IrCl(CO)3 adsorbed on the mixed aluminum/iridium-terminated (110) face of IrAl already covered with 3.9 C2H5 species per square nanometer (1.02 nm² cell) was studied in r2SCAN+rVV10//rev-vdW-DF2 (remark: the same calculation in rev-vdW-DF2 missed its lab check on clean surfaces; an adsorbed state may be short-lived; it may split as it lands), where its change in adsorption energy relative to the clean surface (positive = weaker binding) equals 0.01 eV. Within r2SCAN with semicore states, an O atom (bonded to 3 Ga at 1.84 to 2.15 Å) in amorphous In-Ga-O with In:Ga = 1:5 (defect-free, quenched sample 8) (remark: such values missed their lab check; a learned potential made the glass) is found to have a C_Q (e²qQ/h) of ¹⁷O of 5.04 MHz. Within LAK on r2SCAN geometries, a Zn atom (neighbours O at 1.96, 2.01, 2.16 and 2.20 Å; H at 1.73 Å; nearest metal Ga at 3.09 Å; 1.73 Å from the defect) at an O vacancy with one H 2.3 Å away (charge 0; as H on metal; the missing O was bonded to 1 Ga and 2 Zn; the metals nearest to the vacant site are Ga at 1.7 Å, Zn at 1.8 Å, Zn at 2.2 Å, Zn at 2.6 Å and Ga at 3.2 Å) in amorphous In-Ga-Zn-O (In:Ga:Zn = 1:3:6) (remark: a learned potential made the glass; this form is never the stable one in HSE06) is found to have a l = 0 component of the spin population in the atom's PAW augmentation sphere of 0.009 electrons, a np↑ − np↓ within the atomic PAW sphere of 0.018 electrons and a local d spin magnetization in the PAW sphere of 0.011 electrons. Within HSE06 ΔSCF, a Ge atom (bonded to 3 Ge at 2.48 to 2.50 Å; 0.0 Å from the defect's centre; 0.5 Å into the Ge from the interface) at a Ge dangling bond (backed by three Ge) (charge -1; 0.5 Å into the Ge from the interface) in a stack of GeO2 on Ge(110) (remark: atoms' shifts narrowly missed their lab check; one small model of the interface) is found to have a Ge 2p core-level shift (CLS) referenced to the same atom in the defect-free cell of -1.03 eV. Within optB86b-vdW on r2SCAN geometries, vacancy-mediated migration of Mn in Ta2AlC (P63/mmc) (on Al's site, paired with a vacancy of Al) (remark: not checked against measurements; activation energies built on it missed their lab check) is found to have an activation energy for migration within the (001) plane of 0.83 eV and a maximum saddle-point energy of the dopant-moving jumps, with the lowest dopant–vacancy pair as zero of 0.83 eV. Within PBE0-D3(BJ)//ωB97X-D3(BJ), the gas-phase dissociative electron attachment e⁻ + Te(NEtMe)2 → Te(NEtMe) + NEtMe⁻ (remark: not checked against measurements) is found to have a 0 K thermochemical threshold energy of 1.13 eV. Within r2SCAN with HSE06 band edges, Pb at the Ti position (PbTi) in rhombohedral BaTiO3 is found to have a zero-phonon energy for hole capture at a centre of charge -2 of 2.73 eV, a Franck–Condon shift for hole capture at charge -2 of 0.73 eV, a mean phonon energy of the q → q + 1 hole-capture transition with q = -2 of 85 meV, a lower limit on the Huang–Rhys factor for hole capture by a center of charge -2 of 8.6, a ΔEb (classical, nonradiative hole capture, q = -2) of 1.36 eV and an emission bandwidth at 300 K for hole capture by a center of charge -2 of 0.61 eV. Within DFT (r2SCAN), CdTe (F-43m) (in biaxial tension in (110), equal strains in the plane, free along its normal) is found to have a biaxial elastic modulus M at small strain of 66 GPa. Within DFT (r2SCAN), the H–vacancy complex (H_i–Va_Si) in zinc-blende SiC (in its lowest form at each charge) (remark: the spin is unsure; not checked against measurements) is found to have an E(−1/0) - E_VBM of 1.12 eV, a dε(0/-1)/dP, referenced to the VBM of -5 meV/GPa and a pressure derivative of the (0/-1) level depth below the conduction-band minimum of 2 meV/GPa. The reaction H2S(g) → S(surface) + H2(g) on initially clean Ag(111) after adsorption of 13.9 S atoms per nm² (0.86 nm² cell) was studied in RPBE//r2SCAN+rVV10 (remark: r2SCAN+rVV10 missed its lab check; a rebuilt layer, which a real surface needn't reach), where its ΔEr averaged over coverage from 0 to this value equals 0.19 eV. Within LC-ωPBE-D3(BJ)/SMD//B3LYP-D4, Sc–O bond cleavage in ScCl2(H2O)-OSc(OH)2(H2O) (a cluster model of Sc2O3) by F⁻ in aqueous solution (3 further explicit waters, etchant at 1 mol/L, a path on which the metal first binds the new group) (remark: this method missed its lab check; another path, with a much lower barrier, may be taken instead; the metal has fewer neighbors than in many solids, so may react far more easily than its film; the metal may hold too few waters; ωB97M-V's barriers on metals are below measured ones; forms with a further bridge, which can be much lower, were left out) is found to have a ΔG‡ at 25 °C (maximum rise in G from the reactants or any prior minimum) of 48.5 kJ/mol and a log10 of the Eyring rate constant per bond (s⁻¹) at 25 °C and 1 M etchant of 4.3. the transition state of the gas-phase reaction MoCp2 + SiH(OSiH3)3 → MoH(Si(OSiH3)3)Cp2 (triplet path; second reactant: a molecular model of a hydride; surface modeled: silica) was studied in ωB97X-D3(BJ), where its absolute frequency of the imaginary mode equals 80 1/cm, its Hirshfeld charge of the first reactant fragment equals 0.21 e and its net spin population on the first reactant fragment equals 1.83. The Y–Al complex (YHf–AlHf) in ferroelectric orthorhombic HfO2 (charge -1, spin 1/2, about C1 symmetry, nucleus: Hf with 7 O at 2.02 to 2.29 Å, 2.29 Å from the atom with the most spin) was studied in PBEsol on HSE06 geometries (remark: this charge is never the stable one; the electron may be partly the host's own; the isotropic part lacks core polarization), where its isotropic hyperfine coupling constant of ¹⁷⁷Hf equals -7.67 MHz and its ¹⁷⁷Hf anisotropic hyperfine parameter b (A∥ = a + 2b) equals -0.15 MHz. Si at the P position (SiP) in ZB InP (charge 0, spin 1/2, about Cs symmetry, nucleus: In with 1 Si at 2.55 Å and 3 P at 2.57 Å, 2.55 Å from the atom with the most spin) was studied in r2SCAN on HSE06 geometries (remark: sensitive to the k-mesh; rough, as it's sensitive to the k-mesh; the isotropic part lacks core polarization; in a test radical the isotropic part was over 25% off the all-electron value), where its A_iso(¹¹⁵In) equals -55.5 MHz and its anisotropic ¹¹⁵In hyperfine interaction constant b (A∥ = a + 2b) equals -1.71 MHz. Within DD-PBE0 on HSE06 geometries, Hf on Al's site next to interstitial H in theta-Al2O3 (C2/m) (charge -1, spin 1/2, on the Al site with 6 O at a mean 1.93 Å, about Cs symmetry, nucleus: Al with 6 O at 1.86 to 2.06 Å, 3.13 Å from the atom with the most spin, mean of 2 alike) (remark: the isotropic part lacks core polarization) is found to have an isotropic ²⁷Al HFCC of 17.7 MHz and a ²⁷Al anisotropic hyperfine constant b (A∥ = a + 2b) of 0.97 MHz. Within PBEsol on r2SCAN geometries, Au at the Ru position (AuRu) in RuTi (Pm-3m) (remark: not checked against measurements) is found to have an Au impurity formation energy, referenced to bulk Au and bulk Ru of 1.44 eV. The H–La complex (H_i–La_Zr) in ordered Hf0.5Zr0.5O2 (Pc) (polar orthorhombic phase, Hf and Zr in alternate (001) planes, charge +1, spin 1/2, about C1 symmetry, nucleus: H with 1 O at 0.97 Å, 1 Hf at 2.40 Å, 1 Zr at 2.48 Å and 1 La at 2.92 Å, part of the defect, 5.01 Å from the atom with the most spin) was studied in hybrid DFT (HSE06) (remark: a lower, rearranged state exists), where its eigenvalue of A(¹H) closest to zero equals -0.29 MHz, its ¹H hyperfine parameter A2 (principal values ordered by magnitude) equals -0.73 MHz and its largest-magnitude eigenvalue of A(¹H) equals 1.05 MHz. The band of the S-H stretch of weakly hydrogen-bonded SH2 bonded to Zn (one mode per cell) at the reacting site after the step S-H* + HfCl4 → S-HfCl3* + HCl on cubic (zinc-blende) ZnS(110) with H2S adsorbed two-thirds molecularly and one-third dissociatively as SH and H, at one molecule per surface Zn site (1.2 nm² cell) was studied in DFT (PBEsol) (remark: not checked against measurements; the product may have lower forms), where its IR intensity per cell with the field normal to the surface equals 2.4 km/mol. An O atom (of a hydroxyl; neighbours Ga at 2.21 Å (which has 5 O), In at 2.22 Å (5 O), In at 2.32 Å (5 O); H at 0.979 Å; 0.98 Å from the defect) at an O vacancy holding two H (charge +2; as one H on metal and a hydroxyl; the missing O was bonded to 3 In; nearest metals In at 2.1 Å, In at 2.1 Å, In at 2.2 Å, In at 3.0 Å and In at 3.5 Å) in amorphous In-Ga-Zn-O (In:Ga:Zn = 4:1:1) was studied in LAK ΔSCF on r2SCAN geometries (remark: a learned potential made the glass; the structure isn't a minimum in HSE06; without the cell's charged background, about 0.2 eV higher per unit of positive charge), where its EB(O 1s) − ⟨EB(O 1s, defect-free film)⟩ equals 2.18 eV. Mo(CO)6/Si(100)-(2×1)-F (one F bonded to each dimer atom) (coverage 0.85 per nm², intact) was studied in rev-vdW-DF2//r2SCAN+rVV10 (remark: not checked against measurements), where its adsorption energy (negative if bound) equals -0.50 eV. Within HSE06 on r2SCAN geometries, an O atom (bonded to 1 In, 1 Ga and 1 Zn; 3.30 Å from the defect) at an O vacancy (charge +2; the missing O was bonded to 1 In, 1 Ga and 1 Zn; nearest metals Zn at 2.5 Å, In at 2.8 Å, Ga at 2.9 Å, Ga at 3.2 Å and Zn at 3.3 Å) in amorphous In-Ga-Zn-O (In:Ga:Zn = 1:2:1) (remark: such values missed their lab check; a learned potential made the glass) is found to have a C_Q (e²qQ/h) of ¹⁷O of 5.07 MHz. Within PBE0-D3(BJ)/SMD//B3LYP-D4, the aqueous cleavage of the Al-N bond of AlCl2(H2O)-NH2 (a cluster model of AlN) by OH⁻ (3 further explicit waters, etchant at 1 mol/L, hydrolysis) (remark: this method missed its lab check; the metal has fewer neighbors than in many solids, so may react far more easily than its film; the metal may hold too few waters; ωB97M-V's barriers on metals are below measured ones) is found to have a ΔG‡ at 25 °C (maximum rise in G from the reactants or any prior minimum) of 29.5 kJ/mol and a log10 of the Eyring rate constant per bond (s⁻¹) at 25 °C and 1 M etchant of 7.6. Within r2SCAN+rVV10, a free-standing (-111) film of 6 cation layers cut from monoclinic (P21/c) ZrO2 (with 2 H2O taken up on each face, doped with 1 Al for Zr and 1 interstitial H per 44 Å² cell, dopants in the second cation layer) (remark: this method missed its lab check) is found to have a segregation energy relative to the film center (negative = favorable) of -0.093 eV per Al. Within PBEsol ΔSCF on r2SCAN+rVV10 geometries, a C atom (bonded to H, N and C, and to C of the surface) of intact adsorbed pyridine on symmetrically dimerized bare diamond(100)(2×1) surface (coverage 0.99 per nm²) is found to have a BE(C 1s) relative to E_vac of the surface prior to adsorption (single-line experimental calibration) of 290.99 eV and a C 1s chemical shift referenced to the substrate's own C 1s line of -0.07 eV.